- WMoS$_{3}$Se, 2D slab, in-plane uniaxial ε = +2%, ⊥ shortest lattice translation: HSE lowest zone-centre optic mode frequency (negative when imaginary) 126.9 1/cm
- Sb$_{2}$GaPAs$_{2}$ (Imm2, orthorhombic): GGA-PBEsol theoretical bandgap energy 0.00 eV
- RuPd$_{4}$IrSi$_{3}$ (Amm2, orthorhombic): GGA-PBEsol mass density 10.66 g/cm^3, average nearest-neighbor distance ⟨d$_{NN}$⟩ 2.407 Å, a-axis lattice constant 3.650 Å, b-axis lattice constant 10.41 Å, unit-cell parameter c 6.586 Å, ⟨d$_{NN}$⟩ (Ir site, 4-fold coordination) 2.382 Å
- Sc$_{6}$CrIr$_{5}$ (Immm, orthorhombic), pressurized to 6 GPa: r²SCAN D(E) averaged from about 0.4 eV below to about 0.4 eV above E$_{F}$ 0.310 states/eV per atom, spin polarization near E$_{F}$ 15.19 %, max. atomic spin moment m$_{s}$ 3.539 Bohr magnetons
- monoclinic WMnMg2O6 (P21/c): PET-OMat-S (machine-learned potential) bulk elastic modulus 131 GPa
- TiRhAgSn (F$\bar{4}$3m, cubic): GGA-PBEsol lowest zone-centre optic mode frequency (negative when imaginary) 101.8 1/cm
- antimony sesquioxide (Sb$_{2}$O$_{3}$) (P6$_{3}$mc, hexagonal), pressurized to 12 GPa: GGA-PBEsol harmonic mean of the directional hole effective masses 0.665 m_0
- Ba$_{2}$CaTaO$_{6}$ (C2/m, monoclinic), under biaxial strain of -0.5% in the (001) plane: r²SCAN first-shell Ta bond distance (max.) 1.989 Å, out-of-plane strain normal to (001) 0.467 %
- NbVRu3Sn2 (R3m): TPSS (remark: doubtful: it includes the strain energy of another functional's geometry) formation energy from the elements -0.27 eV atom⁻¹
- Fe$_{8}$Pt (I4/mmm, tetragonal), ISPIN = 1: GGA-PBEsol D(E) averaged from about 0.2 eV below to about 0.2 eV above E$_{F}$ 1.604 states/eV per atom, ΔE relative to the FM-initialized calculation 76.12 meV per Fe atom
- Pd$_{2}$AuBi$_{4}$ (R$\bar{3}$m, rhombohedral): GGA-PBEsol D(E) averaged from about 0.2 eV below to about 0.2 eV above E$_{F}$ 0.391 states/eV per atom
- strontium digallide (SrGa$_{2}$) (P6/mmm, hexagonal), uniaxially strained by +4.5% along [1$\bar{1}$00]: MACE-MPA-0 (machine-learned potential) lowest zone-centre optic mode frequency (negative when imaginary) 82.03 1/cm
- C$_{4}$H$_{4}$N$_{8}$ (P2$_{1}$/c, monoclinic): BEEF-vdW electron band mass 1.98 m_0
- SnZr$_{3}$Se$_{6}$Te$_{2}$ (P3m1, trigonal), pressurized to 4.5 GPa: rev-vdW-DF2 D(E) averaged from about 0.4 eV below to about 0.4 eV above E$_{F}$ 0.312 states/eV per atom
- Hg$_{4}$SrAs$_{2}$ (R$\bar{3}$m, rhombohedral), uniaxially strained by -0.8% along [11$\bar{2}$0]: PET-OMAD-S (machine-learned potential) average volume per atom 24.2 Å3/atom
- GeSe2 (P41212), +4.5% shear strain between [100] and [001]: HSE threshold energy for strong absorption (10 per micrometer) 2.687 eV, reflectivity R(λ = 589 nm) 25.16 %, refractive index at 589 nm 3.013, extinction coefficient κ (λ = 589 nm) 0.000, refractive index at 193 nm 1.995, extinction coefficient κ (λ = 193 nm) 1.784; vs experiment: unstrained GeSe2 (phase not stated): refractive index 2.83 (at 589 nm, middle principal value)
- RbKCu$_{4}$Cl$_{4}$I$_{2}$ (Pm, monoclinic): HSE shortest bond length from Cu to its first coordination sphere 2.374 Å, first-shell Cu bond distance (max.) 2.758 Å
- FePt$_{3}$Ni$_{4}$ (Immm, orthorhombic): EAM (force field) G$_{VRH}$ 55.73 GPa, polycrystalline Young's modulus (Hill) 153.1 GPa, Voigt-Reuss-Hill Poisson ratio ν$_{VRH}$ 0.374, aggregate compressional wave velocity V$_{P}$ 4.286 km s⁻¹, speed of sound (shear waves, polycrystal) 1.925 km s⁻¹, θ$_{D}$ from elastic constants 281.7 K
- Ga$_{2}$ScAl$_{3}$N$_{4}$P$_{2}$ (Cm, monoclinic), under biaxial strain of +1% in the (001) plane: GGA-PBEsol average volume per atom 14.5 Å3/atom
- ZrMoS2Te2 (P-6m2), on the lattice of TiMoS2Te2: rev-vdW-DF2 theoretical bandgap energy 0.00 eV
- tin monocarbide (SnC) (P3m1, trigonal): GGA-PBEsol average volume per atom 16.0 Å3/atom
- SrMn$_{3}$O$_{4}$ (P4/mmm, tetragonal): MACE-MPA-0 (machine-learned potential) bulk elastic modulus 75 GPa
- HfGaIr$_{2}$ (Fm$\bar{3}$m, cubic): OFR2 D(E) averaged from about 0.2 eV below to about 0.2 eV above E$_{F}$ 1.008 states/eV per atom, mean carrier speed at the Fermi energy 2.671 10⁵ m/s
- Ni$_{3}$RhPt$_{2}$ (P3m1, trigonal): rMS-RPBEl (remark: doubtful: it includes the strain energy of another functional's geometry) formation energy from the elements 0.07 eV atom⁻¹